DFT results

When a TaMo₃(100) slab (C2/m) (6.3 Å film) is calculated with GGA-PBEsol, the theoretical bandgap energy is 0.00 eV.
When Cd substituting for Pd (12-fold site) in HfPd5Al (P4/mmm) (1 in 20) is calculated with HISS, the density of electronic states g(E) within roughly 0.4 eV on either side of the Fermi level is 0.114 states/eV per atom.
When a CaCu₄Zn₂(101) slab (I4/mmm) (3.9 Å film) is calculated with HSE12s (remark: doubtful), the electron work function is 4.12 eV.
When a neutral oxygen vacancy (V_O) in Sr₂ScRuO₆ (R-3) (30-atom cell) is calculated with r²SCAN (remark: not the ground state), the cell spin magnetic moment is 7 μB and the highest spin moment of any atom is 1.540 μB.